Computed values

With PBEsol, we obtain for a (001) slab of Mn-Fe-Ni compound MnFe₂Ni₃ [P2/m] (6.1 Å film) a work function of 5.00 eV. With r²SCAN, we obtain for a (0001) slab of Sc-Al compound Sc₃Al [P6₃/mmc] (9.9 Å film) a work function of 3.75 eV. Calculations on the (11-20) surface of TlBiSe2 [R-3m] (4.3 Å film) with PBE yield a mean distance to the nearest neighbour of 2.820 Å, a distance between the film's outermost nuclei of 2.425 Å and a shortest distance between two atoms of 2.694 Å. Calculations on CuLiClBr [P3m1] with r²SCAN (remark: doubtful) yield a hole mass (harmonic mean over directions) of 1.516 m_e.